Calculated properties

MgGa2SnN4 (Fmm2); r2SCAN meta-GGA; median optical transition energy E_med: 7.096 eV
TiRb2BrCl5 (#107), +0.75% uniaxial strain along [110]; DFT (PBEsol); volume: 27.9 Å3/atom
CoFeHfSi (#93); r2SCAN meta-GGA; N(E) within ~0.4 eV of EF: 0.427 states/eV per atom; degree of spin polarisation around EF: 45.28 %; largest single-site spin moment (m_max): 0.809 Bohr magnetons
Pd4TiHf2P4 (#6), -2.25% uniaxial strain along [001], other dimensions held; r2SCAN meta-GGA; mean NN distance: 2.418 Å; shortest bond length from Ti to its first coordination sphere: 2.423 Å; d_max from Ti to its first coordination shell: 3.007 Å
Mg2PbCl6 (P-31m), -1.5% biaxial strain in the (0001) plane; PET-OMAD-S (machine-learned potential); volume: 24.4 Å3/atom
Y4AsN2Se (#10); r2SCAN meta-GGA; density ρ: 5.870 g/cm^3; mean NN distance: 2.592 Å; a: 6.443 Å; length of lattice vector b: 3.715 Å; unit-cell parameter c: 6.704 Å; conventional-cell β: 108.6 degrees
Ni2PtCo3Fe2 (#25); DFT (PBEsol); longitudinal acoustic velocity (polycrystalline average): 5.801 km s⁻¹; aggregate shear-wave velocity VS: 3.064 km s⁻¹; Debye temperature (elastic): 454.7 K
C2H8ClNOSi (#2); GW (G0W0@PBEsol); calculated Eg: 7.94 eV